Calculated properties

HSE06+MBD-FI (on r2SCAN+D4's structures) predicts that Ta3Nb2O11ClF (#1) (scheme: MBD-FI, parts: layers) has an exfoliation energy in HSE06+MBD-FI of 7.0 meV/Å².
r2SCAN gives Co2Au3Al3 (P4/mmm) (remark: the magnetic order is undecided) a net moment of 0.17 μB per atom.
r2SCAN predicts that hafnium(IV) oxide (HfO2) (#29) (non-spin-polarized) has a density of 10.47 g/cm³ and a cohesive energy of 7.80 eV/atom. Experiment gives HfO2 (monoclinic, P21/c) a cohesive energy of 7.81 eV per atom (atomization enthalpy at 298 K, thermochemical cycle). Experiment gives HfO2 (tetragonal, P42/nmc) a density of 10.1 g/cm³.
r2SCAN predicts that Ti2TaC2N (#194) has a shear modulus of 210 GPa and a Young's modulus of 509 GPa.
derived from HSE06, and from the study of doping limits (r2SCAN, against HSE06's band edges) predicts that TlLaO3 (P63cm) has a span between the two doping limits of 1.94 eV.
r2SCAN predicts that the (10-1) facet of calcium dysprosium oxide (Ca3Dy2O6) (#12) has a surface energy of 0.81 J/m².
the study of adsorption in HSE06 (starting from r2SCAN's structures) gives the (10-1) facet of niobium vanadium carbide (NbV5C3) (#12) an adsorption energy of H by HSE06 of -1.32 eV.
r2SCAN, against HSE06's band edges predicts that a vacant O site (Va(O)) in tetralithium silicate (Li4SiO4) (#63) has a O vacancy's donor level below the conduction-band bottom of 4.07 eV and a defect's deepest level, from the nearer band edge of 3.28 eV.
r2SCAN gives K2ZnCoO4 (Pc) an energy of formation of -1.48 eV per atom.
r2SCAN gives hafnium tantalum gallium carbide (Hf2TaGaC2) (#164) a mean surface energy of the equilibrium shape of 1.77 J/m², a flatness of the equilibrium shape of 1, an elongation of the equilibrium shape of 1, a sphericity of the equilibrium shape of 0.84 and a formation energy of a 5 nm particle of -0.597 eV per atom.
r2SCAN gives MnAs2O6 (#162) a shear modulus of 75 GPa and a Young's modulus of 194 GPa.
r2SCAN predicts that Cs2SrTi2O6 (I4/mmm) has a density of 4.92 g/cm³, an energy above competing phases of 100 meV/atom and a cohesive energy of 5.59 eV/atom.
r2SCAN+rVV10 gives the (010) facet of rubidium lithium hafnium telluride (Rb2Li2HfTe4) (#21) a surface energy of 0.28 J/m².
r2SCAN+rVV10 gives a neutral vacant Bi site (Va(Bi)) in intermetallic La4ThAu2Bi (#140) a change of the net moment by a vacancy of 1.45 μB.
r2SCAN predicts that strontium scandium nitride (Sr3Sc2N4) (#15) has a volume of 17.6 Å³ per atom.
r2SCAN+rVV10 predicts that the (0001) facet of silver gold tantalum telluride (AgAu2TaTe4) (#156) (remark: perhaps lowered by a distortion) has a surface energy of 0.37 J/m².